formula	symmetry	case	functional	remark	net moment [μB per atom]
BaIrSiO6	P312	-	DFT-PBEsol	-	0.2
Mn3Co5	Pmm2	-	OFR2	doubtful	0.3
Mn3Pd4	C2/m	-	DFT-r2SCAN	not the ground state	2.0
CdVF6	Fm-3m	alternating spin-up and spin-down (111) planes	DFT-PBEsol	-	0.0
VPtTe4	P2/m	-	vdW-DF2	-	0.3
CaCoNiPb2	P42/mmc	-	HSE12	-	0.4
MoCu3Co2	P-6m2	-	DFT (LDA)	-	0.5
FeAgO4	I-4	biaxial ε∥ = +0.8%, (100) plane	DFT-PBEsol	-	0.2
TiCo	Pm-3m	-3.6% strain applied along the [111] axis	DFT-PBEsol	doubtful	0.3
CdFeRh4Al2	P4/mmm	-	r2SCAN+rVV10	-	0.6
KGeVCl6	C2	spins up-up-down-down	SCAN0	-	0.0
MnCoPd2Ni2	P2/m	-	DFT-HSE06	-	1.5